When the N–N complex (N_O–N_O) in rutile GeO2 [P4_2/mnm] (charge 0, spin 1, about C2h symmetry, nucleus: Ge with 5 O at 1.86 to 1.92 Å and 1 N at 1.91 Å, 1.91 Å from the atom with the most spin, mean of 4 alike) is calculated with PBEsol on HSE06 geometries, the quadrupole coupling eQVzz/h of ⁷³Ge is 32.2 MHz and the net spin on the atom (in its Voronoi cell) is -0.005 electrons.